Calculated properties

Sr2CuNpO6 [C2/m, No. 12] by r²SCAN+U -> net magnetic moment μ 0.00 μB/atom